an isolated pair of neutral P and Ge atoms, lowest electronic state found, relative to the separate atoms by scalar-relativistic MP2 (remark: not checked against measurements) → V(r = 1.1 Å) 47.46 eV, V(r = 1.2 Å) 30.39 eV, V(r = 1.3 Å) 18.60 eV, V(r = 1.4 Å) 10.48 eV, V(r = 1.5 Å) 5.002 eV, V(r = 1.6 Å) 1.419 eV